First-principles data

NH2/H-terminated Si(100)-(2×1) (one of each per dimer, all NH2 on the same side of the dimer row), C atom (in CO; bonded to O, and to N and Si of the surface) of reacted CO (turned into CH2NO (with NH2 from the slab, on Si)), coverage 0.85 per nm² by PBEsol ΔSCF on r²SCAN+rVV10 geometries (remark: other products may be lower; less sure, as electrons probably drifted into a level that the hole pulls down) => C 1s XPS peak position on a binding-energy scale zeroed at the adsorbate-free surface's vacuum level and calibrated with one measured line 290.96 eV